pristine Ru(0001), Cl atom (bonded to W, and to 2 Ru of the surface; one of 2 alike) of intact adsorbed WCl5, adsorbate coverage of 0.99 per nm² by PBEsol ΔSCF on r2SCAN+rVV10 geometries (remark: its lab check passed, but had no case like this; at best metastable, as a reacted form is lower) => E_B(Cl 2p3/2) (E_F = 0, calibrated to one experimental line) 199.07 eV
α-cristobalite SiO2(101) with 4.9 single silanols per nm², etch step (*O)3Si(CF3) + H2O(g) → (*O)2Si(CF3)(OH) + *OH (H2O breaking the Si-O back bond), 1.63 nm² cell by transition-state theory on RPBE//r2SCAN+rVV10 (remark: r2SCAN+rVV10 missed its lab check on barriers; a higher saddle may lie on the way) => log10(r/s⁻¹) for barrier crossing per vacant site from the gas at 1 Torr and 25 °C -20.7, log10(r/s⁻¹) for barrier crossing per vacant site from the gas at 1 Torr and 250 °C -11.0, log10(r/s⁻¹) for barrier crossing per vacant site from the gas at 1 Torr and 600 °C -5.8, log10 of the rate constant in s⁻¹ for reaction from the adsorbed state at 25 °C -12.6
monoclinic HfO2 (P21/c), Cr on Hf's site, net spin 2 μB at charge 0 and 3 μB at charge -1 by HISS (remark: the host also self-traps holes; such values missed their lab check) => vertical optical emission energy, defect to valence band, charge -1 before capture 0.48 eV, optical ionization energy (vertical) for hole detrapping from charge 0 2.98 eV
wurtzite BeO (P63mc), interstitial H next to interstitial H, in its lowest form at each charge by HSE (remark: the pair may not be bound; not checked against measurements) => minimum principal component of the elastic dipole tensor, charge state +2, Fermi level at the valence band maximum (positive for expansion) 6.0 eV, P_2 (principal elastic dipole components ordered P_1 ≤ P_2 ≤ P_3, positive = expansive), q = +2, E_F = E_VBM 8.0 eV, maximum eigenvalue of the elastic dipole tensor P_ij for q = +2 and E_F = E_VBM (positive = expansive) 23.8 eV
Ca-doped tetragonal (P42/nmc) HfO2 with Ca on 6.25% of cation sites and compensating vacancies on 3.12% of O sites, in-plane cell vectors of the polar phase's (001) plane scaled by 0% biaxial strain, own orientation of lowest energy, one special quasi-random Hf30Ca2O62 cell by r²SCAN (remark: not checked against measurements; the tetragonal cell is distorted, and is tetragonal only on average) => min(a_pc, b_pc, c_pc) 5.034 Å, intermediate axis length of the pseudocubic unit cell 5.092 Å, length of the longest pseudocubic cell edge 5.257 Å
amorphous InGaZnO4 with a low mass density of 5.24 g cm⁻³, O atom (bonded to 3 In and 1 Zn; 3.89 Å from the defect) at interstitial H (charge -1; as H on metal; nearest metals In at 1.7 Å, Ga at 3.1 Å, Ga at 3.5 Å, Zn at 3.7 Å and Ga at 3.7 Å) by r²SCAN (remark: not checked against measurements; a learned potential made the glass; usually not the lowest form at this charge; without the cell's charged background, about 0.2 eV higher per unit of positive charge; with the core hole its sign may differ) => O 1s XPS binding energy shift (initial-state approximation) referenced to the mean of all O sites in the defect-free film 0.18 eV, O 1s binding energy shift without final-state effects, relative to the same atom in the absence of the defect -0.34 eV
clean silicon (001) surface with a 2×1 reconstruction, reaction SiH4(g) → SiH3* + H* (dissociative adsorption) at facing atoms of two dimer rows (bare Si and bare Si), 2.36 nm² surface cell by transition-state theory on RPBE//r2SCAN+rVV10 (remark: r2SCAN+rVV10 missed its lab check on barriers; a state with two lone dangling bonds may have a lower, spin-polarized form) => log10(rate/s⁻¹) per free site from the gas at 1 Torr, 400 °C -0.1, log10(rate/s⁻¹) per free site from the gas at 1 Torr, 600 °C 0.6, log10(rate/s⁻¹) per free site from the gas at 1 Torr, 800 °C 1.0, log10(rate/s⁻¹) per free site from the gas at 1 Torr, 1000 °C 1.3
2H-WS2 (P63/mmc) with Nb on 12.5% of the W sites (2.3×10²¹ cm⁻³), bulk layered crystal, periodic array of neutral dopants, at the undoped r2SCAN+rVV10 lattice, no spin-orbit coupling by LAK on r2SCAN+rVV10 geometries (remark: not checked against measurements) => root-mean-square matrix element for hole scattering by dopants, multiplied by the cell volume, at wavevector transfer 1.14 Å⁻¹ and 0.96 eV from the band edge 83 eV Å³